Computed values

ωB97X-D3(BJ) run on gas-phase ligand exchange between RhHF5 and AlH3 to form RhH2F4 and AlH2F finished: reacting Al-H bond distance in reactant 2 = 1.59 Å, MBO of the reacting Al–H bond in reactant 2 = 0.95, net atomic charge of Al in the second reactant from Hirshfeld analysis = 0.49 e
ωB97X-D3(BJ) run on gas-phase ligand exchange between AlHF2 and SiH4 to form AlH2F and SiH3F finished: length of the new aluminum–hydrogen bond in the first reaction product = 1.58 Å, Mayer bond order (MBO) of the newly formed Al–H bond in the first product = 0.96, partial atomic charge (Hirshfeld) on Al in product 1 = 0.61 e, Si-F distance (new bond, second product) = 1.61 Å, Si-F Mayer BO (bond formed, product 2) = 1.06, Hirshfeld charge of the silicon atom in the second product = 0.43 e
ωB97X-D3(BJ) run on reactant complex of the gas-phase ligand exchange MoH2(EtCp)2 + AlCl3 → MoH(EtCp)2Cl + AlHCl2, singlet finished: d(Al–H) for the bond formed by the reaction = 1.96 Å, MBO of the Al–H bond that forms in the reaction = 0.20